PET-OMAD-S (machine-learned potential) gives cubic Mg3CdTa4Cu16 (P-43m) a Voigt–Reuss–Hill shear modulus of 58.38 GPa, an aggregate Young's modulus Y (VRH) of 153.7 GPa, a Γ-point frequency of the computational cell's topmost phonon branch of 347.2 1/cm, an energy relative to the composition-weighted average of MgTaCu4 and CdTaCu4 in their F-43m forms of -1.617 meV per atom, a Poisson's ratio (Voigt–Reuss–Hill average) of 0.317 and a polycrystalline longitudinal elastic wave velocity vl of 4.672 km/s.
HSE predicts that hexagonal Pd3Cu(0001) surface (P63/mmc) (film thickness 11.1 Å) has a N(E) within ~0.2 eV of EF of 0.622 states/eV per atom.
AM05 gives Sb incorporated on the S sublattice (Sb_S) (next to 2 Pb and 4 Sn) in orthorhombic SnPbS2 (Pmmm) (substitution level 1/12) (remark: doubtful: it includes the strain energy of another functional's geometry) a substitution energy of 1.41 eV.
r²SCAN predicts that neutral N at an interstitial site (N_i) in rhombohedral Co2Sb3 (R-3c) (supercell of 30 atoms) has a largest displacement magnitude among host-lattice atoms of 0.165 Å.
r2SCAN+rVV10 predicts that Ru incorporated on the In sublattice (Ru_In) in cubic AuIn2 (Fm-3m) (with 6.25% ruthenium) has a N(E) within ~0.4 eV of EF of 0.417 states/eV per atom.
GGA-PBEsol gives SnGe5Si2 (P3m1) a N(E) within ~0.4 eV of EF of 0.135 states/eV per atom.
PET-OMAD-S (machine-learned potential) gives tetragonal Cs2PbCl2Br2(100) surface (I4/mmm) (film thickness 5.6 Å) a surface energy per unit area of 0.09 J/m².
r2SCAN+D4 predicts that N substituting for S (site 2 of 5) in CdZn7S5Se3 (P3m1) (1 in 15) has a substitution energy of 3.77 eV.
MVS predicts that a neutral Sb antisite on the Ni site (Sb_Ni) (5-fold site) in tetragonal Sr2PtNi3Sb4 (P-4m2) (supercell of 30 atoms) has a N(E) within ~0.4 eV of EF of 0.448 states/eV per atom.
HSE12s gives tetragonal BaSrBiF2(100) surface (I4mm) (film thickness 8.2 Å) (remark: doubtful: it includes the strain energy of another functional's geometry) a surface energy per unit area of 0.58 J/m².
HSE gives a film, in (100) orientation, of Sc5SbSe5 (~12 Å thick, indexed on the ordered crystal's axes, outermost Sc replaced by Al) (remark: doubtful: this k-mesh is coarse for a metal) a work function of 5.45 eV.
HSE gives a neutral Cu-on-In antisite in GdCu4In (F-43m) (24-atom cell) (remark: doubtful: the k-mesh, or the interpolation on it, may be too coarse) a total spin moment per cell of 28.5 μB.
GGA-PBEsol gives Hg4ZnSe2Te3 (Cm) a calculated energy gap between occupied and unoccupied states of 0.000 eV.
HSE03+SOC predicts that the (11-20) surface of TiIrPt (P63/mmc) (8.7 Å film) (remark: doubtful: it includes the strain energy of another functional's geometry) has a surface energy per unit area of 2.08 J/m².
BLYP gives trigonal CoAl3(11-20) surface (P-3m1) (film thickness 8.4 Å) (remark: doubtful: it includes the strain energy of another functional's geometry) a surface energy per unit area of 0.86 J/m².
r²SCAN predicts that a 2D sheet of CaTlTeI has a calculated maximum gap around the Fermi energy of 2.792 eV and a calculated energy gap between occupied and unoccupied states of 2.792 eV.
PBE0 gives a neutral Hg antisite on the S site (Hg_S) (next to 3 Hg and 1 Zn) in monoclinic HgZn2SSe2 (Pm) (supercell of 24 atoms) (remark: doubtful) a calculated maximum gap around the Fermi energy of 0.693 eV and a calculated energy gap between occupied and unoccupied states of 0.693 eV.
MEAM (force field) gives monoclinic Pd3Cu7 (C2/m) a volume of 12.2 A^3/atom.
GGA-PBEsol predicts that a neutral Pd-on-Rh antisite in Y5Rh2Pd (Fmmm) (32-atom cell) (remark: doubtful: it relaxed to a cell whose proportions differ from the given one's by over 8%) has a N(E) within ~0.4 eV of EF of 0.883 states/eV per atom.
r2SCAN+rVV10 predicts that Cd incorporated on the In sublattice (Cd_In) in B1 InN (substitution level 1/16) has a substitution energy of 1.62 eV.
HSE06+D3 gives a 2D sheet of rhombohedral ordered InTe0.5S0.5 (R3m) (1-layer) an energy of cleavage of 0.19 J/m².
SG4 gives Pb incorporated on the Ge sublattice (Pb_Ge) (site 3 of 3) in orthorhombic ordered SrSi0.25Ge0.75 (Pmm2) (substitution level 1/12) (remark: doubtful: it includes the strain energy of another functional's geometry) a substitution energy of 0.51 eV.
v2-sregTM predicts that hexagonal NdAgSn (P63mc) has a net magnetic moment μ of 1.10 μB/atom.
MACE-MPA-0 (machine-learned potential) predicts that rhombohedral MgLa2FeSe3S3 (R3) has an E_form of -1.28 eV per atom.
r2SCAN+rVV10 gives triclinic CuCo2As2O8(001) surface (P-1) (film thickness 18.7 Å) an ionization potential (IP) of 6.44 eV.
HSE gives a neutral Pt-on-Ir antisite in BaIrPtGa2 (P4/nmm) (30-atom cell, from the pure elements) (remark: doubtful: it includes the strain energy of another functional's geometry) a ΔEf of -0.87 eV.
GGA-PBEsol gives the (110) surface of AgCu4Zn5 (P4/mmm) (8.1 Å film) a calculated electronic band gap of 0.00 eV.
BEEF-vdW gives In incorporated on the Sn sublattice (In_Sn) (next to 1 Ag and 5 Sb) in orthorhombic AgSn5Sb4 (Fmmm) (substitution level 1/15) a N(E) within ~0.4 eV of EF of 0.487 states/eV per atom.
CAM-B3LYP gives tetragonal Bi2O2Se (I4/mmm) a calculated maximum gap around the Fermi energy of 3.660 eV and a calculated energy gap between occupied and unoccupied states of 3.660 eV.
HSE predicts that Hf substituting for Y in tetragonal YC2 (I4/mmm) (1 in 8) has a substitution energy of 1.15 eV.
WC predicts that cubic BaSrLaFeO6 (F-43m) (remark: not the ground state) has a volume of 14.3 A^3/atom.
optB88-vdW gives monoclinic Cu2CdSiS2Se2 (C2) a calculated maximum gap around the Fermi energy of 0.840 eV and a calculated energy gap between occupied and unoccupied states of 0.840 eV.